Calculated properties

- amorphous InGaZnO4, O atom (bonded to 2 In and 2 Ga; to 2 Ga and 1 Zn without the defect; 1.70 Å from the defect) at an O vacancy holding one H (charge -1; as H on metal; the missing O was bonded to 2 Ga and 1 Zn; nearest metals In at 2.0 Å, In at 2.1 Å, In at 2.4 Å, Ga at 2.8 Å and Ga at 3.5 Å): LAK on r²SCAN geometries (remark: such values missed their lab check; a learned potential made the glass; it may ionize in a larger cell; metals trap two of the electrons, and in HSE06 such forms are almost never as stable as charge +1) ¹⁷O QCC (C_Q) 1.92 MHz